Simulation summary

According to r2SCAN+rVV10, the reaction B-O + HBr → B-Br + H-O of one molecule with one B-O bond in B/P co-doped amorphous silica (3 B and 2 P per 14 Si, Si₂₈B₆P₄O₇₅ supercell) (at one 1.37 Å bond picked for a low transition state, with the attacked B bonded to 3 O, and the leaving O to 1 B and 1 Si at an angle of 118° to the bond, before the molecule comes) (remark: the glass is a bond-switching model) has a net atomic charge on the attacked B (Bader) of 2.41 e and a partial charge (Bader) on the leaving O of -1.61 e. At the r2SCAN+rVV10 level, the reaction B-N + CH3OH → B-OCH3 + H-N of one molecule with one B-N bond in non-crystalline SiBCN with 8 atom % H (represented by Si₂₈B₂₄N₅₄C₈H₁₀) (at one 1.45 Å bond picked for a low transition state, with the attacked B bonded to 3 N, and the leaving N to 1 H and 2 B at angles of 104° and 118° to the bond, before the molecule comes) (remark: the glass is a bond-switching model) shows a net atomic charge on the attacked B (Bader) of 2.28 e and a partial charge (Bader) on the leaving N of -2.00 e.